LaAuGa₂ (R-3m), -1.5% (0001) biaxial strain by r²SCAN => V/N 21.9 A^3/atom
GaAl₂P₃ (P3m1), at 2 GPa by GGA-PBEsol => lowest Γ-point phonon frequency excluding acoustic modes (imaginary reported as negative) 77.57 cm⁻¹, lattice thermal conductivity at room temperature, averaged over x, y and z 46.29 W m⁻¹ K⁻¹, κ_ph(300 K) perpendicular to the c axis 51.84 W m⁻¹ K⁻¹, κ_L,c(300 K) 35.20 W m⁻¹ K⁻¹, directionally averaged lattice thermal conductivity at room temperature without isotope scattering 47.40 W m⁻¹ K⁻¹
ZrTiWSi₆ (P2) by HSE06 => calculated bandgap 0.00 eV
In₂Ga₂P₃Sb (R3m), lattice parameters set to In₂Ga₂As₃Sb values by r²SCAN => mean NN distance 2.552 Å, average P-site bond length (4 nearest neighbors) 2.584 Å